Simulation summary

At the DFT (PBEsol) level, AlGa$_5$Sb$_4$As$_2$ (Cm) shows a formation energy of -0.17 eV/atom.

At the DFT (PBEsol) level, cobalt silicide (Co$_3$Si) (Pmmn) shows a formation energy of -0.32 eV/atom.

According to DFT (PBEsol), Mo4Ir2PtAg (Pmm2) has a formation energy of -0.14 eV/atom.

According to PET-OMat-S (machine-learned potential), vanadium nickel silicide (VNiSi$_3$) (Cmmm) (remark: doubtful: it relaxed to a cell whose proportions differ from the given one's by over 8%) has a formation energy of -0.13 eV/atom.